DFT results

Task: estimate the PBEsol with a finer k-mesh on r2SCAN+rVV10 geometries result for a short-circuited SrRuO3/PbTiO3/SrRuO3 (001) capacitor with a tetragonal P4mm film and SrO-terminated electrodes (17 cation planes thick, ending in TiO2, cubic perovskite SrRuO3 strained to fit the film, abrupt single-domain model, with Zr in place of all the outermost cations at its top interface, at the top electrode) (remark: the same calculation in r2SCAN+rVV10 missed its lab check; sensitive to spin; a band edge is near the Fermi level in r2SCAN+rVV10, so carriers may spill into the film; carriers spilled into the film in r2SCAN+rVV10, so barriers and fields reflect a pinned band edge, not the interface; includes any change in the interface's bonding).
Answer: n-type Schottky barrier for P away from the electrode relative to P toward it 0.72 eV

Q: What does r2SCAN+rVV10 give for a short-circuited Ir(001)/BaTiO3(001)/Ir(001) capacitor with a tetragonal P4mm film (17 cation planes thick, ending in BaO, fcc Ir strained to fit the film, abrupt single-domain model) (remark: this method missed its lab check; carriers spilled into the film in r2SCAN+rVV10, so barriers and fields reflect a pinned band edge, not the interface; includes any change in the interface's bonding)?
A: The n-type Schottky barrier for P away from the electrode relative to P toward it is -1.09 eV, the electron barrier for polarization away from the electrode minus that for polarization toward it, with the difference scaled to a thick film is -0.86 eV and the screening length λ_eff is -0.110 Å.